Simulation summary

Within r2SCAN+rVV10, rhombohedral CuSb3 in R-3m, no. 166 is found to have a shear modulus of 31 GPa and an elastic modulus (E) of 81 GPa.
a (10-11)-oriented trigonal BaZn2V2O8 surface in P-3, no. 147 was studied in r2SCAN+U, where its ionization energy equals 6.84 eV.
monoclinic Ba7SnW16O48 in Cm, no. 8 was studied in r2SCAN+U, where its heat of formation equals -2.39 eV per atom.
Within RPBE, a (0001)-oriented rhombohedral KMg5Sn2 surface in R-3m, no. 166 (slab: large) (remark: relaxed again to a volume 8% larger than its try's) is found to have a RPBE adsorption energy of Cl of -2.02 eV, an E_ads of OH (RPBE) of -1.13 eV and a RPBE-calculated ΔE_ads(Cl) − ΔE_ads(OH) of -0.89 eV.
a (111)-oriented cubic Fe21Al2B6 surface in Fm-3m, no. 225 was studied in RPBE, where its RPBE adsorption energy of N equals -0.89 eV.
Within evGW0, rhombohedral Ag24OS7F8 in R3, no. 146 is found to have a calculated bandgap of 1.17 eV.
a (0001)-oriented hexagonal Ho5Si3C surface in P63/mcm, no. 193 was studied in DFT-r2SCAN, where its work function equals 2.54 eV.
The (100) surface of padmaite (BiPdSe) was studied in RPBE, where its RPBE adsorption energy of H equals 0.22 eV.
Within DFT-r2SCAN, triclinic Be35NiSe36 in P1, no. 1 is found to have a D_calc of 4.10 g/cc, a ΔE vs. competing phases of 94 meV per atom and a cohesive energy E_c of 4.00 eV per atom.
Within DFT-r2SCAN, a (210)-oriented cubic RhAsSe surface in P213, no. 198 is found to have a surface energy per unit area of 1.42 J/m2.
monoclinic Sc4N2S3 in C2/m, no. 12 was studied in DFT-r2SCAN, where its D_calc equals 3.22 g/cc, its ΔE vs. competing phases equals 43 meV per atom and its cohesive energy E_c equals 5.99 eV per atom.
Within LDA against the same mixture relaxed again, Sc5Sb2 in Cmcm (compare: mixture) is found to have a LDA energy relative to the mixture of competing phases of 17 meV per atom.
Within r2SCAN+U, spinel CdRh2O4 is found to have a heat of formation of -1.13 eV per atom.
triclinic Ca4ZrN4 in P-1, no. 2 was studied in DFT-HSE06, where its calculated smallest direct band-gap energy E_g,dir equals 2.26 eV, its calculated band gap with SOC equals 2.16 eV, its D_calc equals 3.35 g/cc and its ΔE vs. competing phases equals -10 meV per atom.
Ba7Ca2Mn5O20 in R-3m was studied in r2SCAN+U, where its bulk modulus B equals 95 GPa.
Within DFT-HSE06, triclinic K2GeSe3 in P-1, no. 2 is found to have a calculated smallest direct band-gap energy E_g,dir of 2.80 eV.
Zr20Ru4Sb8H in P1 (no spin) was studied in DFT-r2SCAN, where its D_calc equals 7.66 g/cc, its cohesive energy E_c equals 5.57 eV per atom and its Fermi-level density of states equals 0.734 per eV per atom.
Within DFT-r2SCAN, tetragonal ordered Zr0.5Ti0.5As in P4/mmm, no. 123 is found to have a bulk modulus B of 113 GPa.
Within DFT-r2SCAN, monoclinic Ho8NiCu8Pb7 in Cm, no. 8 (without spin polarization) is found to have a heat of formation of -0.45 eV per atom.
a (111)-oriented tetragonal Zr2Pt surface in I4/mcm, no. 140 was studied in DFT-r2SCAN, where its work function equals 3.79 eV.
Within r2SCAN+rVV10, the (11-20) surface of Rb4CdP2 in R-3m (atoms: as cut) is found to have a semilocal ionization energy of 3.28 eV and a depth of the conduction band minimum below the vacuum level in semilocal DFT of 2.35 eV.
Within RPBE, a (111)-oriented G-phase Zr6Ni7Al16 surface (slab: large) is found to have a RPBE adsorption energy of H of -1.27 eV.
a (111)-oriented orthorhombic TaW2 surface in Fmmm, no. 69 was studied in DFT-r2SCAN, where its work function equals 4.43 eV.
Within G0W0@r2SCAN (with r2SCAN's spin-orbit coupling added), MgCd4Te5 in I-4 is found to have a calculated minimum direct band gap (G0W0+SOC) of 1.99 eV and a calculated energy difference between the lowest direct and fundamental quasiparticle gaps (G₀W₀ including spin–orbit coupling) of 0.00 eV.
Ba3Ta4NbO15 in P4/mbm was studied in DFT-r2SCAN, where its V/N equals 13.8 Å^3/atom.
cubic TiNiSb in F-43m, no. 216 was studied in the RPA on formation and cohesion (on r2SCAN's orbitals) (remark: from hcp Ti), where its RPA formation energy equals -0.53 eV per atom.
orthorhombic Bi16Mg7PdO48 in Fmmm, no. 69 was studied in r2SCANh, where its heat of formation equals -1.27 eV per atom.
Within DFT-r2SCAN, tetragonal MoMn3Ni12 in P4/mmm, no. 123 (remark: the magnetic order is undecided) is found to have a maximum local moment m_max of 3.64 μB, a magnetic polarization J of 0.00 T, an abs(P(E_F)) of 0.00 % and a ferromagnetic stabilization energy relative to the lowest competing magnetic order of -1 meV per magnetic atom.
Within r2SCAN+rVV10, rhombohedral ScTaC2 in R-3m, no. 166 is found to have a net spin moment of 0.00 μB/atom.
Within the study of a defect in HSE06 (with r2SCAN's lattice and size correction), the Ni_i defect in tetragonal ordered MgSe0.5S0.5 in P-4m2, no. 115 is found to have a depth of the defect donor level from the conduction band edge (HSE06 hybrid functional) of 0.93 eV and a HSE06 depth of the defect's deepest level from the nearer band edge of 0.93 eV.
Within DFT-r2SCAN, CaCoAsH in P4/nmm is found to have a heat of formation of -0.68 eV per atom.
A neutral Cu vacancy in AgCuAl2S4 in I-42m (Cu-rich) was studied in DFT-r2SCAN, where its formation energy equals 0.69 eV.